DFT results

Within PBEsol on rescaled r2SCAN geometries, the Rh_Cu + O_i defect complex in Cu (copper) (space group Fm-3m) (supercell of 108 sites, pair distance 4.06 Å, 1 shared host neighbour, O with 6 neighbouring Cu) (remark: not checked against measurements) is found to have a binding energy (positive if they attract) of -0.008 eV.